{"formula": "GaN with 33.3% cation-site Gd doping in the layered-hexagonal (h-BN-type) phase, layers held planar", "case": "clamped to the wurtzite phase's (0001) plane at -2% biaxial strain, one quasi-random Ga32Gd16N48 cell", "xc": "r2SCAN", "remark": "not checked against measurements", "ΔE relative to the wurtzite film [meV per formula unit]": 387.4}